Calculated properties

GaVO4 (space group Pnc2, orthorhombic); PET-OMAD-S (machine-learned potential); shear modulus (Hill average): 70.43 GPa; Young's modulus (Hill average): 187.5 GPa; Poisson's ratio (Hill average): 0.331; longitudinal speed of sound in a polycrystal: 7.295 km/s; transverse speed of sound in a polycrystal: 3.666 km/s; elastic Debye temperature: 572.9 K